First-principles data

Crystal; Space group; Theory; Magnetic moment per atom [Bohr magnetons per atom]
L12 TaRh3; Pm-3m, cubic; PBEsol; 0.00